DFT results

r2SCAN meta-GGA gives monoclinic Sc₅YS₆ in C2/m a reflectivity at 450 nm of 24 %, a reflectivity at 550 nm of 67 %, a reflectivity at 633 nm of 79 % and a reflectivity at 650 nm of 81 %. r2SCAN meta-GGA gives tetragonal BiSn₄Ba₃ in I4/mcm a reflectivity at 450 nm of 45 %, a reflectivity at 550 nm of 46 %, a reflectivity at 633 nm of 47 % and a reflectivity at 650 nm of 48 %. r2SCAN meta-GGA gives tetragonal Sn₈IrSr₂ in P4/mmm a reflectivity at 450 nm of 64 %, a reflectivity at 550 nm of 69 %, a reflectivity at 633 nm of 71 % and a reflectivity at 650 nm of 71 %. r2SCAN meta-GGA gives cubic InIrNiHf in F4̄3m a reflectivity at 450 nm of 45 %, a reflectivity at 550 nm of 37 %, a reflectivity at 633 nm of 43 % and a reflectivity at 650 nm of 44 %. r2SCAN meta-GGA predicts that Ag8Zn in I4/mmm has a reflectivity at 450 nm of 91 %, a reflectivity at 550 nm of 95 %, a reflectivity at 633 nm of 96 % and a reflectivity at 650 nm of 96 %. r2SCAN meta-GGA predicts that orthorhombic Zn₃AuCu₄ in Pmma has a reflectivity at 450 nm of 51 %, a reflectivity at 550 nm of 80 %, a reflectivity at 633 nm of 87 % and a reflectivity at 650 nm of 87 %. r2SCAN meta-GGA gives trigonal PtIrLa₂ in P3̄m1 a reflectivity at 450 nm of 42 %, a reflectivity at 550 nm of 36 %, a reflectivity at 633 nm of 32 % and a reflectivity at 650 nm of 33 %. r2SCAN meta-GGA predicts that Sr2Pt7GaP3 in I-4m2 has a reflectivity at 450 nm of 45 %, a reflectivity at 550 nm of 50 %, a reflectivity at 633 nm of 56 % and a reflectivity at 650 nm of 57 %. r2SCAN meta-GGA predicts that La2AgSi in Amm2 has a reflectivity at 450 nm of 49 %, a reflectivity at 550 nm of 51 %, a reflectivity at 633 nm of 52 % and a reflectivity at 650 nm of 52 %. r2SCAN meta-GGA predicts that hexagonal Pd₈LaBaB₂ in P6/mmm has a reflectivity at 450 nm of 50 %, a reflectivity at 550 nm of 54 %, a reflectivity at 633 nm of 52 % and a reflectivity at 650 nm of 51 %. r²SCAN+rVV10 predicts that Ba2InGa2As4 in C2/m has a reflectivity at 450 nm of 43 %, a reflectivity at 550 nm of 38 %, a reflectivity at 633 nm of 36 % and a reflectivity at 650 nm of 35 %. r2SCAN meta-GGA gives LuB4 in P4/mbm a reflectivity at 450 nm of 33 %, a reflectivity at 550 nm of 35 %, a reflectivity at 633 nm of 40 % and a reflectivity at 650 nm of 42 %. r2SCAN meta-GGA gives orthorhombic Ga₃Cu₄Mg₂ in Cmce a reflectivity at 450 nm of 67 %, a reflectivity at 550 nm of 65 %, a reflectivity at 633 nm of 73 % and a reflectivity at 650 nm of 74 %. r2SCAN meta-GGA predicts that monoclinic In₄Mg₂La₃ in C2/m has a reflectivity at 450 nm of 52 %, a reflectivity at 550 nm of 52 %, a reflectivity at 633 nm of 54 % and a reflectivity at 650 nm of 54 %. r2SCAN meta-GGA gives monoclinic GaIn₃Ir₂Ca₂ in Cm a reflectivity at 450 nm of 47 %, a reflectivity at 550 nm of 50 %, a reflectivity at 633 nm of 52 % and a reflectivity at 650 nm of 53 %. r2SCAN meta-GGA gives La3Rh8In in R3m a reflectivity at 450 nm of 52 %, a reflectivity at 550 nm of 60 %, a reflectivity at 633 nm of 64 % and a reflectivity at 650 nm of 65 %. r2SCAN meta-GGA gives Ca2Cu3ZnAs4 in P-4m2 a reflectivity at 450 nm of 44 %, a reflectivity at 550 nm of 43 %, a reflectivity at 633 nm of 38 % and a reflectivity at 650 nm of 37 %. r2SCAN meta-GGA gives tetragonal ordered AuIn₀.₅Al₁.₅ in P4̄m2 a reflectivity at 450 nm of 51 %, a reflectivity at 550 nm of 28 %, a reflectivity at 633 nm of 49 % and a reflectivity at 650 nm of 56 %. r2SCAN meta-GGA gives orthorhombic Ga₅Ag₇La in Imm2 a reflectivity at 450 nm of 66 %, a reflectivity at 550 nm of 69 %, a reflectivity at 633 nm of 73 % and a reflectivity at 650 nm of 73 %. r2SCAN meta-GGA gives orthorhombic InLa in Cmcm a reflectivity at 450 nm of 56 %, a reflectivity at 550 nm of 58 %, a reflectivity at 633 nm of 59 % and a reflectivity at 650 nm of 59 %. r2SCAN meta-GGA predicts that tetragonal Cu₉SrSi₂ in I4₁/amd has a reflectivity at 450 nm of 53 %, a reflectivity at 550 nm of 51 %, a reflectivity at 633 nm of 64 % and a reflectivity at 650 nm of 67 %. r2SCAN meta-GGA gives tetragonal ordered Sr₀.₇₅Ca₀.₂₅Zn in P4/mmm a reflectivity at 450 nm of 60 %, a reflectivity at 550 nm of 61 %, a reflectivity at 633 nm of 59 % and a reflectivity at 650 nm of 58 %. r2SCAN meta-GGA gives BaSrNi4Sn2 in P-6m2 a reflectivity at 450 nm of 42 %, a reflectivity at 550 nm of 49 %, a reflectivity at 633 nm of 43 % and a reflectivity at 650 nm of 43 %. r2SCAN meta-GGA gives Y3Sc7Ni4 in C2/m a reflectivity at 450 nm of 48 %, a reflectivity at 550 nm of 51 %, a reflectivity at 633 nm of 52 % and a reflectivity at 650 nm of 53 %. r2SCAN meta-GGA predicts that orthorhombic Sn₃PtSr₂ in Fmmm has a reflectivity at 450 nm of 42 %, a reflectivity at 550 nm of 46 %, a reflectivity at 633 nm of 48 % and a reflectivity at 650 nm of 48 %. r2SCAN meta-GGA gives rhombohedral Zn₂Mg₂SrSi₂ in R3̄m a reflectivity at 450 nm of 48 %, a reflectivity at 550 nm of 52 %, a reflectivity at 633 nm of 43 % and a reflectivity at 650 nm of 42 %. r²SCAN+rVV10 predicts that monoclinic ZrScTe₄ in P2/m has a reflectivity at 450 nm of 30 %, a reflectivity at 550 nm of 39 %, a reflectivity at 633 nm of 44 % and a reflectivity at 650 nm of 43 %. r2SCAN meta-GGA gives cubic AuRhTa₆ in Pm3̄ a reflectivity at 450 nm of 67 %, a reflectivity at 550 nm of 63 %, a reflectivity at 633 nm of 63 % and a reflectivity at 650 nm of 63 %. r2SCAN meta-GGA predicts that hexagonal SnTi₄C₃ in P6₃/mmc has a reflectivity at 450 nm of 45 %, a reflectivity at 550 nm of 53 %, a reflectivity at 633 nm of 54 % and a reflectivity at 650 nm of 54 %. r2SCAN meta-GGA predicts that tetragonal AlMnFe₂ in P4/mmm has a reflectivity at 450 nm of 54 %, a reflectivity at 550 nm of 58 %, a reflectivity at 633 nm of 61 % and a reflectivity at 650 nm of 61 %. r2SCAN meta-GGA predicts that tetragonal Al₂ZrGe in I4/mmm has a reflectivity at 450 nm of 59 %, a reflectivity at 550 nm of 58 %, a reflectivity at 633 nm of 58 % and a reflectivity at 650 nm of 57 %. r2SCAN meta-GGA gives cubic AlAuPdMn in F4̄3m a reflectivity at 450 nm of 32 %, a reflectivity at 550 nm of 50 %, a reflectivity at 633 nm of 78 % and a reflectivity at 650 nm of 80 %.